Computed values

TiSi<sub>2</sub> (Fddd), unsupported (001) film with a thickness of 0.64 nm, made, with a the shortest axis and c the longest, 3 atomic layers, with 5.1 O atoms/nm² adsorbed in an ordered layer on the top face, 300 K, current along [100] / DFT (r2SCAN) (remark: not checked against measurements) / ballistic electrical conductance per unit width with a rigid -0.2 eV shift of the Fermi level 2.82 G₀/nm / ballistic electrical conductance per unit width with a rigid -0.1 eV shift of the Fermi level 2.56 G₀/nm / ballistic electrical conductance per unit width with a rigid +0.1 eV shift of the Fermi level 2.88 G₀/nm / ballistic electrical conductance per unit width with a rigid +0.2 eV shift of the Fermi level 3.63 G₀/nm
wurtzite BeO (P63mc), N on O's site / DD-RSH-CAM (remark: the host's gap may be too wide; this method missed its lab check) / ε(2+/+) − E<sub>v</sub> 2.52 eV / E<sub>c</sub> − ε(2+/+) 9.16 eV / ε(+/0) − E<sub>v</sub> 2.83 eV / E<sub>c</sub> − ε(+/0) 8.84 eV / ε(0/−) − E<sub>v</sub> 4.23 eV / E<sub>c</sub> − ε(0/−) 7.44 eV
Al(CH<sub>3</sub>)<sub>2</sub>Cl* → Al(CH<sub>3</sub>)<sub>2</sub>* + Cl* on Mo(321) / RPBE//rev-vdW-DF2 (remark: it probably has a faster way to split; no saddle, as the path falls straight to the products; the top lies below the separated reactants or products) / activation energy along the proposed path, from the adsorbed reactant -0.20 eV / E<sub>a</sub>,app along the proposed path (gas-phase reactant as reference) -1.60 eV
freestanding (010)-oriented monoclinic ZrO<sub>2</sub> (P21/c) thin film with a thickness of 6 cation layers, with 3 H2O taken up on each face per 27 Å² cell / LDA on r²SCAN+rVV10 geometries (remark: the same calculation in r2SCAN+rVV10 missed its lab check) / surface energy γ (mean of both faces, relative to the crystal and free H2O at 0 K) -1.06 J/m2 / adsorption energy per H<sub>2</sub>O relative to the bare film (negative if favorable) -1.474 eV
amorphous Ga-Zn oxide (Ga:Zn = 5:1), Ga atom (neighbours O at 1.83, 1.83 and 1.89 Å; nearest metal Ga at 3.03 Å; 1.91 Å from the defect) with the most spin in its sphere at an O vacancy (charge +1; the missing O was bonded to 3 Ga; nearest metals Ga at 1.8 Å, Ga at 1.9 Å, Ga at 2.5 Å, Zn at 3.1 Å and Ga at 3.4 Å) / DFT (r2SCAN) (remark: a learned potential made the glass; this form is never the stable one in HSE06) / site-projected s spin magnetisation (PAW sphere) 0.100 electrons / p component of the local spin magnetization in the PAW sphere 0.104 electrons / d contribution to the atomic spin moment inside the PAW sphere 0.007 electrons
TaCl<sub>5</sub> adsorption complex on clean Ru(0001), coverage 0.99 per nm², intact / r²SCAN+rVV10 (remark: this method missed its lab check) / binding energy to the surface (negative if bound) -4.08 eV
reduced-density amorphous InGaZnO<sub>4</sub> (ρ = 5.24 g cm⁻³), O atom (neighbours Zn at 2.04 Å (which has 4 O), In at 2.08 Å (5 O), In at 2.14 Å (5 O), In at 2.16 Å (6 O)), defect-free, quenched sample 4, 1 eV broadening, energy scale calibrated to ZnO's measured peak / r²SCAN with half a core hole (remark: not checked against measurements; a learned potential made the glass) / cross section at the 1st of 2 maxima in the O K-edge NEXAFS spectrum 1.03 Mb / σ<sub>peak</sub> (O K-edge, 2nd of 2 peaks) 1.00 Mb
Pca2₁ ZrO<sub>2</sub> with 3.12% Sr on cation sites, compensated by vacancies on 1.56% of O sites, clamped to the polar phase's (001) plane at 0% biaxial strain, in its own lowest orientation, one quasi-random Zr31SrO63 cell / DFT-PBEsol (remark: not checked against measurements) / shortest axis of the pseudocubic unit cell 5.056 angstrom / length of the middle pseudocubic axis 5.094 angstrom / longest pseudocubic lattice parameter 5.267 angstrom
In-doped m-HfO<sub>2</sub> (P21/c), 6.25 cat% In, with 1.56% compensating O vacancies, clamped to the polar phase's (001) plane at -2% biaxial strain, in its own lowest orientation, one quasi-random Hf30In2O63 cell / DFT-PBEsol (remark: not checked against measurements) / mean strain-clamped static permittivity, electronic plus ionic 17.2 / clamped out-of-plane static dielectric constant with the long axis normal to the film and the 2-fold axis in-plane 14.9 / average ion-clamped dielectric constant ε<sub>∞</sub> 4.96 / smallest principal component of the clamped static dielectric tensor 14.5 / second-largest principal static permittivity at constant strain 18.1 / highest principal component of the static clamped-strain permittivity 18.9
free-standing HfO<sub>2</sub> slab (parent phase: polar orthorhombic Pca21, orientation: (011), cation layers: 8), polar axis c, with 1 H2O taken up on each face and 1 × (H⁺ taken off on the positive face and H⁺ added on the negative face) per 37 Å² cell / r²SCAN+rVV10 (remark: the same calculation in HSE06 missed its lab check; sensitive to the arrangement of H; the k-mesh can miss a band edge) / IE from the bulk valence band edge (P⁺ face) 7.49 eV / ionisation potential from the bulk valence band maximum at the negatively polarised face 7.14 eV
tetragonal P42/nmc ZrO<sub>2</sub> co-doped with Y on 6.25% of cation sites and F on 3.12% of anion sites, stress-free, one quasi-random Zr30Y2O62F2 cell / DFT (LDA) (remark: the same calculation in r2SCAN+rVV10 missed its lab check) / ΔE relative to the polar Pca2_1 phase 9.6 meV per formula unit
diamond cubic Si (Fd-3m), Ge on Si's site next to interstitial Si, charge 0, Cs symmetry / DFT (r2SCAN) / d(Si–Si) (shortest at the defect, 64-site supercell, one k-point) 2.299 angstrom / total spin moment m<sub>spin</sub> 0 Bohr magnetons
amorphous SiO<sub>2</sub> with 4.1 OH/nm², band of the O-H stretch of hydrogen-bonded OH bonded to Si (one mode per cell) at the reacting site after the step O-H* + SiPh(OMe)3 → O-SiPh(OMe)2* + MeOH, 1.5 nm² cell / r²SCAN+rVV10 (remark: such values missed their lab check in r2SCAN+rVV10; one small patch, and a learned potential made the glass; the product may have lower forms; rough for a hydrogen-bonded group) / ν<sub>anh</sub> (Morse estimate) 3232 1/cm
hafnon (HfSiO<sub>4</sub>), oxygen–hafnium divacancy (V<sub>O</sub>–V<sub>Hf</sub>), charge -3, spin 1/2, about Cs symmetry, nucleus: O with 1 Si at 1.63 Å and 2 Hf at 2.12 to 2.26 Å, 1.63 Å from the atom with the most spin, mean of 2 alike / PBEsol on HSE06 geometries / isotropic hyperfine parameter a for ¹⁷O -35.5 MHz / anisotropic ¹⁷O hyperfine coupling constant b (A∥ = a + 2b) -9.60 MHz / eQV_zz/h at the ¹⁷O nucleus -2.76 MHz / N↑ − N↓ in the atom's Voronoi cell 0.059 electrons
HfZrO4 (P-1), Gd on Zr's site, an ordered alloy / hybrid DFT (HSE06) (remark: the host's gap may be too narrow; not checked against measurements; 4f levels left out) / ε(+/−) − E<sub>v</sub> 0.86 eV / E<sub>c</sub> − ε(+/−) 4.59 eV
a-SiBCN containing 8 at.% H (Si<sub>28</sub>B<sub>24</sub>N<sub>54</sub>C<sub>8</sub>H<sub>10</sub> cell), reaction B-N + HF → B-F + H-N of one molecule with one B-N bond, at one 1.44 Å bond picked for a low transition state, with the attacked B bonded to 3 N, and the leaving N to 1 H, 1 B and 1 Si at angles of 116° and 118° to the bond / r²SCAN+rVV10 (remark: barely checked against measurements; the glass is a bond-switching model; this glass's gap and easiest reactions may be those of defects; probably about 0.2 eV too low, to judge by coupled cluster on molecules; the highest of 2 saddles; the attacked bond doesn't fully break) / barrier height ΔE‡ relative to the infinitely separated molecule and glass -0.20 eV / reaction barrier measured from the molecule's most stable state beside the bond 0.49 eV
amorphous mixed oxide of indium, gallium and zinc in the atomic proportions 4:2:3, O atom (of those within 4 Å) whose 1s level changes most at an O vacancy (charge 0) / r²SCAN ΔSCF (remark: not checked against measurements; a learned potential made the glass; some sites may ionize in a larger cell; some sites include a lasting rearrangement of the glass) / mean shift in O 1s core-electron binding energy (ΔCEBE) across 19 sites, measured from the oxygen average in the defect-free film -0.23 eV / shift in O 1s core-electron binding energy (ΔCEBE) from the O average of the film without defects, minimum of 19 sites -0.91 eV / O 1s BE shift vs. the defect-free film's O mean (highest of 19 sites) 0.36 eV / 1σ spread of the O 1s core-level binding-energy shift over 19 sites 0.34 eV / mean core-level binding-energy shift ΔE<sub>B</sub> of O 1s (3 sites bonded to 3 In and 1 Zn, zero at the O average of the defect-free film) -0.18 eV / average O 1s chemical shift for oxygen bonded to 1 In, 1 Ga and 1 Zn (3 sites, relative to the mean oxygen binding energy in the defect-free film) -0.47 eV
the reaction NH2NH* → NH2N* + H* on W(110) / r²SCAN+rVV10//rev-vdW-DF2 (remark: not checked against measurements) / energy change of the surface reaction, each species adsorbed on its own -0.81 eV
electron-impact dissociative attachment of WF<sub>5</sub>(SH) gas forming WF<sub>4</sub>(SH) and F⁻ / r²SCAN-D4//ωB97X-D3(BJ) (remark: not checked against measurements) / 0 K thermochemical limit for the reaction 1.23 eV
Si(SiH<sub>3</sub>)(OH)<sub>2</sub>-SiH<sub>3</sub> + HF<sub>2</sub>⁻ + NH<sub>4</sub>⁺ (aqueous Si–Si cleavage, Si cluster model), 3 further explicit waters, etchant at 1 mol/L, its parts already together, associative path / LC-ωPBE-D3(BJ)/SMD//B3LYP-D4 (remark: this method missed its lab check) / Gibbs free energy of activation ΔG‡ at 25 °C for the greatest climb from the reactants or any previously reached minimum 74.6 kJ mol⁻¹ / decadic logarithm of the Eyring–Polanyi rate per bond in s⁻¹ at 25 °C with the pre-formed etchant complex at 1 mol dm⁻³ -0.3
Mg-doped Pbcn HfO<sub>2</sub> (3.12 cat.% Mg) with compensating O vacancies on 1.56% of O sites, clamped to the polar phase's (111) plane at +3% biaxial strain, in its own lowest orientation, one quasi-random Hf31MgO63 cell / r²SCAN+rVV10 (remark: not checked against measurements) / total energy difference with respect to the Pca2_1 ferroelectric film 30.5 meV per formula unit
gas-phase dissociative ionization e⁻ + SiEtF3 → SiEtF2 + F⁺ + 2 e⁻ / r²SCAN-D4//ωB97X-D3(BJ) (remark: not checked against measurements) / 0 K thermochemical limit for the reaction 24.40 eV
transition state of the gas-phase reaction RuO4 + HOSiH2OSiH2OH → RuO3(OSiH2OSiH2OH)(OH), singlet path; second reactant: a molecular model of a pair of neighbouring silanols; surface modeled: silica / ωB97X-D3(BJ) / bond-breaking H···O distance 1.31 angstrom / Mayer bond order of the breaking H–O bond 0.32 / length of the forming Ru–O bond 2.20 angstrom / MBO of the forming Ru–O bond 0.53 / length of the forming H–O bond 1.12 angstrom / MBO of the forming H–O bond 0.60
(111) face of bare copper, ordered monolayer of the thiol C11H22S (R-SH → RS* + ½ H2, R = undec-10-enyl), 3.64 molecules per nm², 1 per cell / optB88-vdW on rev-vdW-DF2 geometries (remark: not checked against measurements; without the metal adatoms that real thiolates bind) / energy of reaction per attached molecule starting from the unfunctionalised substrate and the gas (negative if downhill) -2.27 eV
fluorinated α-Al<sub>2</sub>O<sub>3</sub>(0001), θ(F) = 10.2 nm⁻², ligand transfer F* + Si(CH3)4 → CH3* + SiF(CH3)3, which hands CH3 to a top Al atom (originally bonded to 2 O and 2 F), 1.37 nm² cell / HSE06-D3(BJ)//r²SCAN+rVV10 (remark: not checked against measurements; the starting site has a lower form) / adsorption energy before reaction (negative if bound) -0.35 eV / overall reaction energy, separated reactants to separated products 0.01 eV / E(adsorbed products) − E(separated reactants) -0.74 eV / desorption energy of the product molecule 0.75 eV
Ir(111) slab with a p(2×2) array of O adatoms in threefold fcc positions (¼ monolayer), C atom (bonded to H, 2 C and Pt, and to Ir of the surface) of intact adsorbed Pt(MeCp)Me3, coverage 0.98 per nm² / PBEsol ΔSCF on r²SCAN+rVV10 geometries (remark: not checked against measurements) / core-level C 1s binding-energy shift (relative to C bonded to H, 2 C and Pt in gaseous Pt(MeCp)Me3, 1.41, 1.43 and 2.33 Å from its heavy neighbours, after adding the adsorbate-free surface's work function) -0.14 eV
surface-bound CNH on aluminum-terminated RuAl(100) / rev-vdW-DF2 / smallest bond length between C of the adsorbate and Al of the surface 1.99 angstrom / smallest bond length between C of the adsorbate and Ru of the surface 2.28 angstrom / smallest bond length between N of the adsorbate and Al of the surface 2.00 angstrom / d(C–N) in the adsorbate 1.48 angstrom / d(N–H) in the adsorbate 1.03 angstrom
tetragonal BaTiO<sub>3</sub> (P4mm), Mg substituting for Ba, with the pure elements as reservoirs / r²SCAN with HSE06 band edges (remark: the perfect host is probably unstable at 0 K; not checked against measurements) / formation energy with the Fermi level at midgap 2.35 eV / most stable charge state with the Fermi level at midgap 0.00 e
reaction HfCl<sub>4</sub>(PH<sub>3</sub>)(g) + e⁻ → HfCl<sub>4</sub>⁺(g) + PH<sub>3</sub>(g) + 2e⁻ / B2GP-PLYP-D3(BJ)//ωB97X-D3(BJ) (remark: not checked against measurements) / 0 K thermochemical limit for the reaction 11.93 eV
TiN (Fm-3m), (331)-oriented surface, unreconstructed, vicinal to N-ended (111), second lowest-energy edge termination in PBEsol at midway chemical potentials, whose least coordinated atom is N with 2 neighbours, with 0.33 more N atoms per period than the crystal and its terraces would have / RPBE on rescaled PBEsol geometries (remark: not checked against measurements) / electron work function 7.26 eV; vs experimental value: TiN (Fm-3m): work function = 4.5 eV (approximate value)
bare CoSi2(111), ending in a Si-Co-Si trilayer, C atom (bonded to 2 C and N) of intact adsorbed aniline, coverage 0.91 per nm² / PBEsol ΔSCF on r²SCAN+rVV10 geometries (remark: its lab check passed, but had no case like this) / binding energy E<sub>b</sub> of the carbon 1s level with respect to the Fermi energy after calibration to one experimental line 285.80 eV
bare AlN(10-10) surface, surface Al atom (bonded to 3 N, and to O of the adsorbate; 0.1 Å above the adsorbate-free surface's top heavy atom) beside reacted MoO2Cl2 (split into ClMoO2 (on Al and N) and Cl (on Al)), coverage 1.08 per nm² / PBEsol ΔSCF on r²SCAN+rVV10 geometries (remark: its lab check passed, but had no case like this; other products may be lower) / Al 2p3/2 relative binding energy (substrate line set to zero) 0.77 eV